Computed values

baddeleyite-type HfO2, vacancy–sulfur defect pair (Vac_O–S_O), first O site 3-coordinate by Hf, mean 2.08 Å, second O site 3-coordinate by Hf, mean 2.08 Å, spin-only moments 0 μB (charge +2) and 1 μB (charge +1), charge +1 in a higher-lying local minimum
functional: DD-r2SCAN
remark: it has rearranged away from the named sites; the host also self-traps holes; such values missed their lab check
vertical transition energy for radiative hole capture, initial charge state +1: 3.56 eV
vertical optical ionization energy, hole to the valence band, initial charge state +2: 5.84 eV

alpha-quartz SiO2 [P3221], As on Si's site next to Zr on Si's site, net spin 1 μB at charge 0 and 0 μB at charge -1
functional: DD-r2SCAN
remark: one charge is never the lowest (negative U); such values missed their lab check
E_em for electron capture at q = 0 (vertical, if radiative): 2.75 eV
vertical photoionization energy for electron emission from charge state -1: 7.15 eV
vertical transition energy for radiative hole capture, initial charge state -1: 3.43 eV
vertical optical ionization energy, hole to the valence band, initial charge state 0: 7.83 eV

wurtzite AlN, substitutional tungsten impurity at the aluminum site, total magnetic moment 3 μB for q = 0 and 4 μB for q = -1
functional: HSE06 hybrid DFT
remark: the spin is unsure; such energies were too low in their lab check
E_em for electron capture at q = 0 (vertical, if radiative): 0.36 eV
vertical photoionization energy for electron emission from charge state -1: 1.92 eV
vertical transition energy for radiative hole capture, initial charge state -1: 3.68 eV
vertical optical ionization energy, hole to the valence band, initial charge state 0: 5.23 eV

hexagonal La2O3 [P-3m1], Co on La's site, net spin 3 μB at charge -1 and 2 μB at charge -2, in a metastable form at charge -2
functional: HISS
remark: it has rearranged away from the named sites; the host also self-traps holes; such values missed their lab check
vertical transition energy for radiative hole capture, initial charge state -2: 3.10 eV

diamond cubic Si [Fd-3m], tin–gallium defect pair (Sn_Si–Ga_Si), total magnetic moment 1 μB for q = 0 and 0 μB for q = -1
functional: DD-r2SCAN
remark: the pair isn't bound at some charges; such values missed their lab check
E_em for electron capture at q = 0 (vertical, if radiative): 0.81 eV
vertical optical ionization energy, hole to the valence band, initial charge state 0: 0.34 eV

β-Ga2O3 [C2/m], P on O's site, on the O site with 3 Ga neighbours at a mean 1.91 Å, net spin 1 μB at charge 0 and 0 μB at charge -1
functional: HISS
remark: one charge is never the lowest (negative U); the host also self-traps holes; such values missed their lab check
vertical transition energy for radiative hole capture, initial charge state -1: 2.29 eV
vertical optical ionization energy, hole to the valence band, initial charge state 0: 4.74 eV

monoclinic ZrO2 [P21/c], substitutional arsenic impurity at the oxygen site, 3-fold Zr-coordinated O site, mean distance 2.09 Å, total magnetic moment 1 μB for q = +6 and 0 μB for q = +5, metastable configuration for q = +5
functional: HISS
remark: it has rearranged away from the named sites; one charge is never the lowest (negative U); an unsure charge correction; such values missed their lab check
E_em for electron capture at q = +6 (vertical, if radiative): 2.85 eV
vertical photoionization energy for electron emission from charge state +5: 6.04 eV

diamond (C), substitutional magnesium impurity, total magnetic moment 3 μB for q = +1 and 2 μB for q = 0
functional: r2SCAN meta-GGA
remark: such energies were too low in their lab check
E_em for electron capture at q = +1 (vertical, if radiative): 3.44 eV
vertical photoionization energy for electron emission from charge state 0: 3.59 eV
vertical transition energy for radiative hole capture, initial charge state 0: 0.76 eV
vertical optical ionization energy, hole to the valence band, initial charge state +1: 0.92 eV